{"formula": "NbTe2", "case": "sheet, constrained to the MoTe2 lattice", "xc": "r²SCAN", "DOS within ~0.2 eV of E_F [states/eV per atom]": 1.159}
{"formula": "Ta5CAs4", "sg": "R-3m, no. 166", "case": "at 3 GPa", "xc": "GGA-PBEsol", "DOS within ~0.2 eV of E_F [states/eV per atom]": 0.658}
{"formula": "V2O2Te", "sg": "I41md, no. 109", "xc": "GGA-PBEsol", "DOS within ~0.2 eV of E_F [states/eV per atom]": 0.868, "spin polarisation near the Fermi level [%]": 70.55, "maximum site-projected spin moment [μ_B]": 1.353}
{"formula": "CoFe", "sg": "Cmmm", "case": "+2.25% uniaxial strain along [001]", "xc": "DFT-LDA", "DOS within ~0.2 eV of E_F [states/eV per atom]": 0.966, "average Fermi velocity [10⁵ m/s]": 3.376, "spin polarisation near the Fermi level [%]": -63.94, "maximum site-projected spin moment [μ_B]": 2.547, "strain energy [meV/atom]": 4.677, "σ (uniaxial, tension positive) [GPa]": 6.308, "lab value": "unstrained CoFe (ordered CsCl type, Pm-3m): ordered moment = 3.05 μB (for Fe, approximate)"}
{"formula": "Ti", "sg": "Im-3m", "xc": "RPBE", "DOS within ~0.2 eV of E_F [states/eV per atom]": 2.436, "average Fermi velocity [10⁵ m/s]": 2.827}
{"formula": "As", "sg": "Pm-3m", "xc": "rSCAN", "remark": "doubtful", "DOS within ~0.2 eV of E_F [states/eV per atom]": 0.400}
{"formula": "ordered TiS0.5SeTe0.5", "sg": "Cm, no. 8", "case": "constrained to the Hf2SSe2Te lattice", "xc": "vdW-DF-C09", "remark": "doubtful", "DOS within ~0.2 eV of E_F [states/eV per atom]": 0.227}
{"formula": "Hf2Ti3C2N3", "sg": "I4/mmm, no. 139", "case": "biaxially strained by +2.4% in the (001) plane", "xc": "optB86b-vdW", "DOS within ~0.2 eV of E_F [states/eV per atom]": 0.373, "strain energy [meV/atom]": 20.80, "average in-plane stress (σ_xx + σ_yy)/2 (tensile > 0) [GPa]": 12.63}
{"formula": "TaPF", "sg": "P3m1", "xc": "rev-vdW-DF2", "DOS within ~0.2 eV of E_F [states/eV per atom]": 0.656, "average Fermi velocity [10⁵ m/s]": 3.723}
{"formula": "ordered PdSn0.5Ge0.5", "sg": "Pmn21, no. 31", "case": "under uniaxial strain of -1% in the [100] direction", "xc": "TPSS", "DOS within ~0.2 eV of E_F [states/eV per atom]": 0.249}
{"formula": "L1₁-ordered CuPt", "case": "biaxially strained by -1% in the (0001) plane", "xc": "DFT-LDA", "DOS within ~0.2 eV of E_F [states/eV per atom]": 0.373, "average Fermi velocity [10⁵ m/s]": 8.213, "average in-plane stress (σ_xx + σ_yy)/2 (tensile > 0) [GPa]": -5.334}
{"formula": "NbW7", "sg": "P-4m2, no. 115", "xc": "GGA-PBE", "DOS within ~0.2 eV of E_F [states/eV per atom]": 0.462}
{"formula": "WTiN", "sg": "Cm, no. 8", "case": "biaxially strained by -2.25% in the (001) plane", "xc": "DFT-LDA", "DOS within ~0.2 eV of E_F [states/eV per atom]": 0.364}
{"formula": "Fe2LaBaO6", "sg": "Fm-3m, no. 225", "xc": "WC", "DOS within ~0.2 eV of E_F [states/eV per atom]": 0.315, "spin polarisation near the Fermi level [%]": -41.58, "maximum site-projected spin moment [μ_B]": 2.891}
{"formula": "GaInNSb", "sg": "P3m1, no. 156", "case": "constrained to the InAlNSb lattice", "xc": "r²SCAN", "DOS within ~0.2 eV of E_F [states/eV per atom]": 0.172}
{"formula": "PtIrO4", "sg": "P-3m1, no. 164", "case": "biaxially strained by +0.8% in the (0001) plane", "xc": "DFT-LDA", "DOS within ~0.2 eV of E_F [states/eV per atom]": 0.450}